DFT results

tetragonal ordered Sc0.5Al0.5N [P4/mmm], neutral vacancy on the scandium sublattice, 32-atom cell by DFT (PBEsol) (remark: doubtful) => net spin moment of the cell 0.455 μB, largest spin moment on one atom 0.090 μB
In3Al2P3As2 [Cm], neutral As vacancy (next to 4 Al), 30-atom cell by DFT (PBE) (remark: doubtful) => net spin moment of the cell 0.247 μB, largest spin moment on one atom 0.016 μB
low cristobalite (silica), gallium incorporated on the silicon sublattice, 1 in 8 by PBE+D3 => net spin moment of the cell 1 μB, largest spin moment on one atom 0.164 μB
cubic Cs2F6InNa [Fm-3m], calcium incorporated on the sodium sublattice, 1 in 4 by WC (remark: doubtful) => net spin moment of the cell 0.371 μB, largest spin moment on one atom 0.030 μB
orthorhombic CKNS [Pbcm], oxygen incorporated on the nitrogen sublattice, 1 in 8 by r2SCAN+rVV10 => net spin moment of the cell 1 μB, largest spin moment on one atom 0.156 μB
chalcopyrite lithium gallium telluride [I-42d], germanium incorporated on the gallium sublattice, 1 in 10 by mBJ => net spin moment of the cell 1 μB, largest spin moment on one atom 0.143 μB
rhombohedral BiFe2LaO6 [R3], lead incorporated on the iron sublattice (site 2 of 2), 1 in 6 by r2SCAN meta-GGA => net spin moment of the cell 4.003 μB, largest spin moment on one atom 3.973 μB
WMoS3Se [Cm], Sb substituting for S (site 5 of 6), 16.7% Sb by DFT (PBE) (remark: doubtful) => net spin moment of the cell 0.146 μB, largest spin moment on one atom 0.048 μB
CdZn4S5 [Cm], neutral Zn vacancy (site 4 of 4), 30-atom cell by rSCAN (remark: doubtful: the moment doesn't fit the electron count, so bands are partly filled on this k-mesh) => net spin moment of the cell 1.629 μB, largest spin moment on one atom 0.213 μB
BeZnSe2 [P3m1], neutral Be vacancy, 36-atom cell by DFT-LDA (remark: doubtful) => net spin moment of the cell 0.142 μB, largest spin moment on one atom 0.023 μB
GeSi11 [Cm], neutral Si vacancy (site 11 of 11), 36-atom cell by optB88-vdW (remark: doubtful) => net spin moment of the cell 0.499 μB, largest spin moment on one atom 0.106 μB
monoclinic Mg2N4SiSn [C2], bismuth incorporated on the tin sublattice, 1 in 4 by PBEsol+D3(BJ) => net spin moment of the cell 0.945 μB, largest spin moment on one atom 0.254 μB
scheelite-type sodium perrhenate, nitrogen incorporated on the oxygen sublattice, 6.25% N by DFT-LDA => net spin moment of the cell 1 μB, largest spin moment on one atom 0.669 μB
tetragonal barium orthotitanate (Ba2TiO4) [I4/mmm], neutral vacancy on the titanium sublattice, 35-atom cell by DFT (PBE) => net spin moment of the cell 4.001 μB, largest spin moment on one atom 0.492 μB
trigonal ordered Hf0.5Zr0.5S2 [P-3m1], neutral vacancy on the sulfur sublattice (site 4 of 4), 36-atom cell by DFT-LDA (remark: doubtful) => net spin moment of the cell 0.125 μB, largest spin moment on one atom 0.019 μB
KBr [R-3m], S substituting for Br, under -2.4% of biaxial strain in the (111) plane, 1 in 16 by PBE+D3 => net spin moment of the cell 1 μB, largest spin moment on one atom 0.843 μB
trigonal Mo2S7SeW2 [P3m1], bismuth incorporated on the selenium sublattice, 1 in 4 by PBE+D3(BJ) (remark: doubtful: the moment doesn't fit the electron count, so bands are partly filled on this k-mesh) => net spin moment of the cell 0.622 μB, largest spin moment on one atom 0.085 μB
tetragonal ordered InP0.8Sb0.2 [I-4m2], magnesium incorporated on the indium sublattice (site 3 of 3), 10% Mg by DFT (PBE) (remark: doubtful) => net spin moment of the cell 0.000 μB, largest spin moment on one atom 0.000 μB
boron nitride (BN), neutral vacancy on the nitrogen sublattice in a sheet, 32-atom cell by DFT-LDA => net spin moment of the cell 1 μB, largest spin moment on one atom 0.272 μB
CoZnO3 [R-3], neutral Co-on-Zn antisite, 40-atom cell by SCAN => net spin moment of the cell 11 μB, largest spin moment on one atom 2.915 μB
monoclinic ordered Si1.5Ge1.5N4 [Pm], selenium incorporated on the nitrogen sublattice (site 2 of 8), 6.25% Se by AM05 => net spin moment of the cell 1 μB, largest spin moment on one atom 0.304 μB
tetragonal hafnium oxide (HfO2) [P42/nmc], nitrogen incorporated on the oxygen sublattice, under +1% of biaxial strain in the (001) plane, 25% N by r2SCAN meta-GGA => net spin moment of the cell 1 μB, largest spin moment on one atom 0.665 μB
rhombohedral InLiO6Ti2 [R3], neutral vacancy on the indium sublattice, 40-atom cell by DFT (PBEsol) => net spin moment of the cell 3 μB, largest spin moment on one atom 0.373 μB
rhombohedral AlGaO3 [R32], lead incorporated on the gallium sublattice, 1 in 8 by DFT-LDA => net spin moment of the cell 0.926 μB, largest spin moment on one atom 0.237 μB
orthorhombic LiMnO4V [Cmcm], nitrogen incorporated on the oxygen sublattice (4-fold site), 6.25% N by r2SCAN meta-GGA (remark: not the ground state) => net spin moment of the cell 19 μB, largest spin moment on one atom 3.998 μB
rhombohedral Li16N8Nb2O [R-3], neutral vacancy on the nitrogen sublattice (site 1 of 2), 27-atom cell by vdW-DF => net spin moment of the cell 1 μB, largest spin moment on one atom 0.446 μB
rhombohedral FeInO3 [R32], manganese incorporated on the iron sublattice, 1 in 8 by DFT (PBE) => net spin moment of the cell 1.001 μB, largest spin moment on one atom 3.823 μB
tetragonal O10Ta3V [P-4], neutral vacancy on the tantalum sublattice (4-fold site), 28-atom cell by DFT (PBEsol) => net spin moment of the cell 5 μB, largest spin moment on one atom 1.000 μB
orthorhombic BaHf2O6Sr [Cmmm], nitrogen incorporated on the oxygen sublattice (site 2 of 3), 8.33% N by DFT (PBEsol) => net spin moment of the cell 0.999 μB, largest spin moment on one atom 0.474 μB
ordered Mg0.5Zn0.5Cl2, copper incorporated on the zinc sublattice in a sheet, 16.7% Cu by DFT (PBE) => net spin moment of the cell 1 μB, largest spin moment on one atom 0.529 μB
TiVS4 [P-3m1], Ga substituting for V, under -2.4% of biaxial strain in the (0001) plane, 1 in 4 by PBE+D3(BJ) (remark: doubtful) => net spin moment of the cell 0.797 μB
trigonal MgO3Zn2 [P3m1], neutral vacancy on the zinc sublattice (site 2 of 2), under +0.75% of biaxial strain in the (0001) plane ({111} on the underlying cubic axes), 24-atom cell by WC => net spin moment of the cell 1.996 μB, largest spin moment on one atom 0.268 μB